DFT results

Task: estimate the vdW-DF3-opt2 result for monoclinic Pb3(PO4)2 (C2/c, No. 15).
Answer: calculated bandgap 3.5 eV

Task: estimate the r2SCAN result for YPt2Si2 (P4/nmm, No. 129).
Answer: magnetic moment 0.0 Bohr magnetons per atom

Task: estimate the r2SCAN+rVV10 result for CrMn(211) (Pm-3m, No. 221).
Answer: vacuum work function 4.1 eV

Q: What does our DFT code (PBE) give for a stack of Ni3Zn on cobalt on nickel (111) at T = 150 °C?
A: The minimum site-exchange energy with the second layer is 0.22 eV, the E_ads(CO) is -1.69 eV, the C–O stretching frequency of atop CO is 2029 1/cm and the coverage of CO is 0.50 ML.

Task: estimate the r2SCAN result for RhCu7 (Fm-3m, No. 225).
Answer: mass density 9.62 g/cc, formation energy with respect to competing phases 2 meV per atom, cohesive energy 4.09 eV atom⁻¹ and N(EF) 0.46 per eV per atom

Q: What does VASP (PBEsol with hybrid band edges) give for 10% CdTe-alloyed ZnTe:P (N_P = 10^18.8 cm⁻³, T_growth = 1000 °C, anion share = 0.1)?
A: The log₁₀ of the hole density in cm⁻³ is 18.77, the decimal logarithm of the compensation charge density in cm⁻³ is 17.66 and the chemical-potential supersaturation is -0.317 eV.

Task: estimate the HSE06 result for RbAuCl3 (C2/m, No. 12).
Answer: volume per atom 33 Å³/atom

Q: What does HSE06 give for Ca2(BF4)F3 (C2/m)?
A: The calculated bandgap is 9.3 eV.

Task: estimate the r2SCAN result for BaPtIn (P4/nmm).
Answer: volume per atom 28 Å³/atom

Q: What does PBE give for CsRh2Pb2(001) (I4/mmm, No. 139)?
A: The surface energy per unit area is 0.2 J/m^2.

Task: estimate the r2SCAN result for KAl3Ti2O9 (P-3, No. 147).
Answer: magnetic moment 0.0 Bohr magnetons per atom

Q: What does HSE06 defect energies in mass action give for 10^19 cm⁻³ Cd-doped GaSe from growth at 900 °C and anion share 1?
A: The log₁₀ of the hole density in cm⁻³ is 16.13.

Task: estimate the r2SCAN+rVV10 result for K2Ru3Rh3P5(001) (I-4m2, No. 119).
Answer: surface energy per unit area 0.6 J/m^2

Q: What does r2SCAN give for K2CdP2O7 (P-421m, No. 113)?
A: The formation energy per atom is -2.3 eV atom⁻¹.

Q: What does r2SCAN give for CaMgSi2O6 (P-1, No. 2)?
A: The formation energy per atom is -3.2 eV atom⁻¹.
As measured, CaMgSi2O6 (clinodiopside, C2/c) has a formation enthalpy of -3202 kJ/mol, or -3.3185 eV/atom (298 K, calorimetry).

Q: What does r2SCAN+U give for MgNiO3 (R-3)?
A: The formation energy per atom is -1.7 eV atom⁻¹.